Computed values

| Crystal | Space group | Case | Functional | Remark | Principal component of A(¹⁷O) with the smallest absolute value [MHz] | ¹⁷O HFC principal value Aii (second largest in magnitude) [MHz] | Principal component of A(¹⁷O) with the largest absolute value [MHz] | Core-polarization contribution to the ¹⁷O isotropic hyperfine coupling constant [MHz] |
|---|---|---|---|---|---|---|---|---|
| beta-gallium sesquioxide | C2/m | Se replacing O, charge +3, spin 1/2, on the O site with 3 Ga at a mean 1.91 Å, about C1 symmetry, nucleus: O with 3 Ga at 1.87 to 2.00 Å, 2.57 Å from the atom with the most spin | HSE06 | this charge is never the stable one | -23.5 | -24.0 | -96.0 | 20.2 |
| tetragonal germanium(IV) oxide | - | N replacing O neighboring N replacing O, charge 0, spin 1, about C2h symmetry, nucleus: O with 3 Ge at 1.86 to 1.91 Å, 2.89 Å from the atom with the most spin, mean of 4 alike | HSE06 | - | 1.11 | 1.37 | 1.69 | -0.21 |
| hafnium zirconate (HfZrO₄) | Pc | N replacing O neighboring Y replacing Hf, polar orthorhombic phase, Hf and Zr in alternate (001) planes, charge +3, spin 1/2, on the O site with 2 Hf and 1 Zr at a mean 2.11 Å, about C1 symmetry, nucleus: O with 1 N at 1.35 Å, 1 Hf at 2.23 Å, 1 Zr at 2.34 Å and 1 Y at 2.45 Å, 1.35 Å from the atom with the most spin | HSE06 | - | 5.22 | 7.85 | -65.4 | 17.5 |
| theta-Al2O3 | C2/m | Ga on Al's site next to N on O's site, charge 0, spin 1/2, on the Al site with 4 O at a mean 1.77 Å and the O site with 3 Al at a mean 1.79 Å, about C1 symmetry, nucleus: O with 3 Al at 1.76 to 1.88 Å, 2.9 Å from the atom with the most spin | HSE06 | - | -0.34 | -0.35 | -11.7 | 2.87 |
| wurtzite zinc monoxide | - | Ag replacing Zn neighboring Sn replacing Zn, charge +2, spin 1/2, about C1 symmetry, nucleus: O with 3 Zn at 1.98 Å and 1 Ag at 2.15 Å, 2.15 Å from the atom with the most spin | HSE06 | - | -9.33 | -9.42 | -122 | 32.4 |
| hafnium(IV) silicate (HfSiO₄) | I4₁/amd | Al replacing Si neighboring Ti replacing Hf, charge +1, spin 1, about C1 symmetry, nucleus: O with 1 Si at 1.65 Å, 1 Hf at 2.18 Å and 1 Ti at 2.29 Å, 4.03 Å from the atom with the most spin | HSE06 | - | -5.92 | -7.12 | -86.8 | 22.6 |
| HfO2 | Pca21 | La on Hf's site next to Y on Hf's site, charge -1, spin 1/2, about C1 symmetry, nucleus: O with 1 Hf at 2.06 Å, 1 O at 2.12 Å, 1 Y at 2.23 Å and 1 La at 2.29 Å, with the most spin | HSE06 | this charge is never the stable one; the electron may be partly the host's own | 33.6 | 35.2 | -240 | 78.7 |